Computed values

Compound	Case	Method	Remark	Result
tetragonal (P42/nmc) Hf0.75Zr0.25O2 with uncompensated vacancies on 3.12% of the O sites	stress-free, one quasi-random Hf24Zr8O62 cell	HSE06 on r2SCAN+rVV10 geometries	the same calculation in r2SCAN+rVV10 missed its lab check	relative energy (polar Pca2_1 phase = 0) 56.9 meV per formula unit
an isolated pair of neutral Na and Pt atoms	lowest electronic state found, relative to the separate atoms	scalar-relativistic Hartree-Fock	not checked against measurements; lacks spin-orbit coupling, which matters here	interatomic potential at 1.5 Å 11.52 eV; interatomic potential at 1.6 Å 7.648 eV; interatomic potential at 1.8 Å 3.388 eV; interatomic potential at 2 Å 1.142 eV; interatomic potential at 2.2 Å -0.099 eV
α-cristobalite SiO2(101) with 4.9 F per nm² and adsorbed CF2	coverage 0.61 per nm², reacted: CF3 (with F from the surface, on Si)	r2SCAN+rVV10	not checked against measurements; other products may be lower	ΔE_ads, reactive, from the gas phase (exothermic < 0) -0.87 eV
InGaZnO4 in a low-density amorphous state at 5.24 g/cm³	Zn atom (bonded to 4 O; 3.32 Å from the defect) at an O vacancy holding one H (charge +1; as H on metal; the missing O was bonded to 2 Ga and 2 Zn; nearest metals Ga at 1.8 Å, Ga at 1.9 Å, Zn at 2.6 Å, Zn at 3.3 Å and Zn at 3.6 Å)	r2SCAN	such values missed their lab check; a learned potential made the glass; the sign means little, as η is near 1	C_Q (e²qQ/h) of ⁶⁷Zn 38.5 MHz; quadrupole asymmetry parameter η 0.91